Calculated properties

Compound  Space group  System  Theory  Calculated band gap [eV]
hexagonal Fr3As  P63/mmc, hexagonal  (0001)-oriented surface, film 5.7 angstroms in thickness  HSE06  0.17